1. Lu3Sc2N5 (R-3m): PBE volume 13 Å³ per atom
2. YBaCuFeO5 (P4mm), +2.4% biaxial strain in the (001) plane: PBEsol volume 13 Å³ per atom
3. TaNb3O8 (C2/m), 5 GPa: SevenNet-l3i5 (machine-learned potential) volume 12 Å³ per atom
4. LaSbSc2O6 (R32), 8 GPa: r2SCAN volume 13 Å³ per atom
5. RuNi3Si8 (C2/m), 4.5 GPa: PBE volume 13 Å³ per atom
6. InGaAlP3 (Imm2), +3% isotropic strain within the (001) plane: PBE volume 23 Å³ per atom
7. In2AsSb (P-4m2): PBE+D4 volume 32 Å³ per atom
8. Sn3Si7C2 (P3m1), at 4 GPa: PET-OMAD-S (machine-learned potential) volume 20 Å³ per atom